trigonal AgCo2Ru (P3m1, #156), (11-20) facet, 5.3 Å film | SevenNet-0 (machine-learned potential) | surface energy 1.88 J/m2
trigonal ordered Hf0.75Ti0.25S0.5Se1.5 (P3m1, #156) | HSE06+D3(BJ) | calculated widest gap near the Fermi level 0.582 eV | calculated gap between filled and empty levels 0.582 eV